DFT results

r²SCAN predicts that monoclinic AgSbO₃ (C2/m) has an average partial charge on silver by Bader partitioning of 0.69 e, an average partial charge on antimony by Bader partitioning of 3.02 e and an average partial charge on oxygen by Bader partitioning of -1.24 e.

r²SCAN gives Ca2Rh2CuSi3 (Amm2) an average partial charge on calcium by Bader partitioning of 1.41 e, an average partial charge on rhodium by Bader partitioning of -1.02 e, an average partial charge on copper by Bader partitioning of -0.64 e and an average partial charge on silicon by Bader partitioning of -0.04 e.

r²SCAN predicts that orthorhombic SrCa₂Ga₃ (Cmmm) has a Ca quadrupolar coupling magnitude of 0.325 MHz and a highest-frequency Ca NQR line of 0.070 MHz.

r2SCAN+rVV10 predicts that orthorhombic BaSnS₂ (Pmc2₁) has an effective mass of holes in the b direction of 0.37 m₀, a hole effective mass along the c axis of 0.42 m₀ and a hole effective mass along a of 0.59 m₀.

r²SCAN predicts that trigonal Li₆MgPb₂ (P3̄m1) has an average interband contribution to Im(ε) in the 800–2500 nm range of 19.

r2SCAN+rVV10 gives orthorhombic La₄P₃S (Cmmm) an average partial charge on lanthanum by Bader partitioning of 1.69 e, an average partial charge on phosphorus by Bader partitioning of -1.77 e and an average partial charge on sulfur by Bader partitioning of -1.45 e.

r2SCAN+U predicts that orthorhombic Cr₂O₅ (P2₁2₁2₁) has a number of 3d electrons per chromium atom in filled states of 3.9, an occupied Cr 3d band center relative to the valence band maximum of -3.99 eV, a number of 2p electrons per oxygen atom in filled states of 4.7 and an occupied O 2p band center relative to the valence band maximum of -3.25 eV.

r²SCAN gives Ca4Pt4Si3 (C2/c) a DOS(E_F) (with SOC) of 0.24 per eV per atom and a cohesive energy including spin-orbit coupling of 4.97 eV/atom.

r2SCAN+rVV10 gives rhombohedral Eu₃SnI₈ (R3̄m) a number of 5p electrons per iodine atom in filled states of 5.3 and an occupied I 5p band center relative to the valence band maximum of -3.80 eV.

r2SCAN+rVV10 gives C5H9Br4FeN2 (P21) a dE_g/dP of -40.8 meV/GPa, a calculated ∂E_g/∂(ln V) of 0.40 eV, a calculated dE_g^dir/d ln V of 0.47 eV, a fractional change in magnetic moment per fractional change in volume of 0.04 and a bulk modulus of 9.8 GPa.

r2SCAN+U predicts that triclinic HgIn₂UI₆ (P1) has a NN U–I separation of 2.99 angstrom, a NN Hg–In separation of 3.30 angstrom and a NN In–I separation of 3.30 angstrom.

r²SCAN predicts that orthorhombic Th₄PdPt₃ (Pmm2) has a Drude plasma energy ħΩ_p of 4.50 eV, an rms electron group velocity at E_F of 5.63 ×10⁵ m/s, a λ × ρ_0 of 14.5 ×10⁻¹⁶ Ω m², a ħω_p,min of 3.82 eV, a largest principal plasma frequency of 4.90 eV and an electrical resistivity times electron mean free path (ρ·λ) for transport along the best axis of 12.5 ×10⁻¹⁶ Ω m².

r²SCAN gives monoclinic Y₄Ga₅Si₂ (P2/m) a ρλ figure of merit along the worst transport axis of 20.8 ×10⁻¹⁶ Ω m².

r²SCAN gives Sc5Ga2As (Amm2) (remark: metallic, and in good metals electrons carry most of the heat) a ratio of bulk modulus to shear modulus of 1.30, a compressional wave velocity of 6.15 km s⁻¹, a transverse speed of sound of 3.78 km s⁻¹, an average acoustic velocity of 4.18 km s⁻¹, a Debye temperature of 455 K and a minimal lattice thermal conductivity (k_min) of 1.0 W/m·K.

r2SCAN+U predicts that tetragonal ZnMnRuO₆ (P4₂nm) has a Mn quadrupolar coupling magnitude of 16.5 MHz, a highest-frequency Mn NQR line of 4.60 MHz, a ruthenium electric field gradient (V_zz) of -12.0 ×10²¹ V/m², a η_Q(Ru) of 0.43, a Ru quadrupolar coupling magnitude of 134 MHz and a highest-frequency Ru NQR line of 38.9 MHz.

r²SCAN predicts that CuAgGa (P4/nmm) has a gallium electric field gradient (V_zz) of -2.48 ×10²¹ V/m², a η_Q(Ga) of 0.00, a Ga quadrupolar coupling magnitude of 10.2 MHz and a highest-frequency Ga NQR line of 5.12 MHz.